Simulation summary

When one impact of a neutral 8 eV He atom on clean W(100) surface (incident along the normal, on a line that passes 0.77 Å from W at the top and 1.23 Å from W 1.5 Å below the top, slab at 0 K, depths below the host's highest atom, negative above it) is calculated with r2SCAN molecular dynamics (remark: one trajectory, not a mean), the distance between the projectile and the closest atom at time 20.1 fs is 1.99 angstrom, the distance between the projectile and the closest atom at time 23.9 fs is 2.55 angstrom, the distance between the projectile and the closest atom at time 31.1 fs is 2.17 angstrom, the distance between the projectile and the closest atom at time 37.9 fs is 2.53 angstrom, the distance between the projectile and the closest atom at time 41.3 fs is 2.93 angstrom and the distance between the projectile and the closest atom at time 48.1 fs is 3.93 angstrom.
When one impact of a neutral 25 eV Ar atom on Si(100)-(2×1), with one F on each dimer atom (incident along the normal, on a line that passes 1.28 Å from F 1.5 Å above the top and 1.26 Å from Si at the top, slab at 0 K, depths below the host's highest atom, negative above it) is calculated with r2SCAN molecular dynamics (remark: one trajectory, not a mean), the distance between the projectile and the closest atom at time 1.2 fs is 3.24 angstrom, the distance between the projectile and the closest atom at time 7.1 fs is 2.65 angstrom, the distance between the projectile and the closest atom at time 13.1 fs is 2.12 angstrom, the distance between the projectile and the closest atom at time 19.3 fs is 1.78 angstrom, the distance between the projectile and the closest atom at time 20.6 fs is 1.77 angstrom and the distance between the projectile and the closest atom at time 26.2 fs is 1.96 angstrom.
We ran r2SCAN molecular dynamics on one impact of a neutral 6.8 eV Xe atom on clean Pt(111) surface (incident at 30° from the normal, on a line that passes 0.39 Å from Pt at the top and 0.99 Å from Pt 2.3 Å below the top, slab at 0 K, depths below the host's highest atom, negative above it) (remark: one trajectory, not a mean) and found that its distance between the projectile and the closest atom at time 1.3 fs is 4.43 angstrom, its distance between the projectile and the closest atom at time 24 fs is 3.90 angstrom, its distance between the projectile and the closest atom at time 44.4 fs is 3.44 angstrom, its distance between the projectile and the closest atom at time 65 fs is 2.80 angstrom, its distance between the projectile and the closest atom at time 87 fs is 2.20 angstrom and its distance between the projectile and the closest atom at time 97.5 fs is 2.06 angstrom.